Task: estimate the r2SCAN result for Rh1 Ru1 Y3 (P21/c).
Answer: formation energy from the elements -0.49 eV per atom

Task: estimate the r2SCAN result for HfTi3Mn8 (P3m1).
Answer: formation energy from the elements -0.15 eV per atom